{"formula": "LiV3OF11", "sg": "P21", "xc": "r²SCAN+U+rVV10", "mean Bader charge on lithium atoms [e]": 0.92, "mean Bader charge on vanadium atoms [e]": 2.40, "mean Bader charge on oxygen atoms [e]": -0.94, "mean Bader charge on fluorine atoms [e]": -0.65}
{"formula": "Cl1 O4 Sb3", "sg": "#13", "xc": "r²SCAN", "mean Bader charge on antimony atoms [e]": 1.97, "mean Bader charge on oxygen atoms [e]": -1.30, "mean Bader charge on chlorine atoms [e]": -0.74}
{"formula": "Hf5Si4", "sg": "P41212", "xc": "r²SCAN", "mean Bader charge on hafnium atoms [e]": 1.31, "mean Bader charge on silicon atoms [e]": -1.64}
{"formula": "WO3", "sg": "Pbcn", "xc": "r²SCAN", "mean Bader charge on tungsten atoms [e]": 3.19, "mean Bader charge on oxygen atoms [e]": -1.06}
{"formula": "Br12 Ca7 Se1", "sg": "#148", "xc": "r²SCAN+rVV10", "mean Bader charge on calcium atoms [e]": 1.55, "mean Bader charge on selenium atoms [e]": -1.48, "mean Bader charge on bromine atoms [e]": -0.78}
{"formula": "Au14 In1 Sb1", "sg": "#38", "xc": "r²SCAN", "mean Bader charge on gold atoms [e]": -0.10, "mean Bader charge on indium atoms [e]": 0.87, "mean Bader charge on antimony atoms [e]": 0.57}
{"formula": "Ge2 Ir3 Mg2", "sg": "#166", "xc": "r²SCAN", "mean Bader charge on magnesium atoms [e]": 1.59, "mean Bader charge on iridium atoms [e]": -1.33, "mean Bader charge on germanium atoms [e]": 0.41}
{"formula": "As1 Ru1 Sc1", "sg": "#189", "xc": "r²SCAN", "mean Bader charge on scandium atoms [e]": 1.60, "mean Bader charge on ruthenium atoms [e]": -0.59, "mean Bader charge on arsenic atoms [e]": -1.01}
{"formula": "ordered La₂Sn₀.₅Ge₀.₅Te", "sg": "#10", "xc": "r²SCAN+rVV10", "mean Bader charge on lanthanum atoms [e]": 1.55, "mean Bader charge on tin atoms [e]": -1.72, "mean Bader charge on germanium atoms [e]": -1.87, "mean Bader charge on tellurium atoms [e]": -1.31}
{"formula": "Cu9 Ni2 Pd1", "sg": "#123", "xc": "r²SCAN", "mean Bader charge on nickel atoms [e]": -0.07, "mean Bader charge on palladium atoms [e]": -0.40, "mean Bader charge on copper atoms [e]": 0.06}
{"formula": "Ba2 Hg1 Np1 S6", "sg": "#14", "xc": "r²SCAN+rVV10", "mean Bader charge on barium atoms [e]": 1.52, "mean Bader charge on mercury atoms [e]": 0.65, "mean Bader charge on neptunium atoms [e]": 1.98, "mean Bader charge on sulfur atoms [e]": -0.95}
{"formula": "Sr3LaPd4", "sg": "P4/mmm", "xc": "r²SCAN", "mean Bader charge on strontium atoms [e]": 1.30, "mean Bader charge on lanthanum atoms [e]": 1.41, "mean Bader charge on palladium atoms [e]": -1.33}
{"formula": "F8 Ga2 Rb1 Tl1", "sg": "#82", "xc": "r²SCAN", "mean Bader charge on rubidium atoms [e]": 0.93, "mean Bader charge on thallium atoms [e]": 0.93, "mean Bader charge on gallium atoms [e]": 2.14, "mean Bader charge on fluorine atoms [e]": -0.77}
{"formula": "SrGeP", "sg": "P4/nmm", "xc": "r²SCAN+rVV10", "mean Bader charge on strontium atoms [e]": 1.44, "mean Bader charge on germanium atoms [e]": -0.03, "mean Bader charge on phosphorus atoms [e]": -1.41}
{"formula": "MoIr2Si3", "sg": "Pmc21", "xc": "r²SCAN", "mean Bader charge on molybdenum atoms [e]": 0.38, "mean Bader charge on iridium atoms [e]": -1.40, "mean Bader charge on silicon atoms [e]": 0.81}
{"formula": "In8 Sn3", "sg": "#12", "xc": "r²SCAN", "mean Bader charge on indium atoms [e]": 0.06, "mean Bader charge on tin atoms [e]": -0.16}
{"formula": "quadruple perovskite EuCu₃Fe₄O₁₂", "xc": "r²SCAN+U", "mean Bader charge on europium atoms [e]": 2.07, "mean Bader charge on copper atoms [e]": 1.28, "mean Bader charge on iron atoms [e]": 1.93, "mean Bader charge on oxygen atoms [e]": -1.13}
{"formula": "Ca1 Mg2 Y1", "sg": "#225", "xc": "r²SCAN", "mean Bader charge on calcium atoms [e]": 1.24, "mean Bader charge on yttrium atoms [e]": 0.81, "mean Bader charge on magnesium atoms [e]": -1.02}
{"formula": "Bi3 Te1", "sg": "#25", "xc": "r²SCAN+rVV10", "mean Bader charge on bismuth atoms [e]": 0.16, "mean Bader charge on tellurium atoms [e]": -0.47}
{"formula": "Fe1 Ir9 Ru2", "sg": "#123", "xc": "r²SCAN", "mean Bader charge on iron atoms [e]": 0.89, "mean Bader charge on ruthenium atoms [e]": 0.39, "mean Bader charge on iridium atoms [e]": -0.19}
{"formula": "Ag1 C1 La1", "sg": "#12", "xc": "r²SCAN", "mean Bader charge on lanthanum atoms [e]": 1.60, "mean Bader charge on silver atoms [e]": -0.52, "mean Bader charge on carbon atoms [e]": -1.08}
{"formula": "C₂₀H₁₈N₄O₁₅P₂V₄", "sg": "#2", "xc": "r²SCAN+rVV10", "mean Bader charge on nitrogen atoms [e]": -1.34, "mean Bader charge on hydrogen atoms [e]": 0.17, "mean Bader charge on vanadium atoms [e]": 2.20, "mean Bader charge on carbon atoms [e]": 0.20, "mean Bader charge on phosphorus atoms [e]": 3.88, "mean Bader charge on oxygen atoms [e]": -1.22}
{"formula": "Cu1 Ge1 Ni14", "sg": "#38", "xc": "r²SCAN", "mean Bader charge on nickel atoms [e]": -0.01, "mean Bader charge on copper atoms [e]": 0.03, "mean Bader charge on germanium atoms [e]": 0.16}
{"formula": "Mg4 Sn1", "sg": "#74", "xc": "r²SCAN", "mean Bader charge on magnesium atoms [e]": 0.75, "mean Bader charge on tin atoms [e]": -3.01}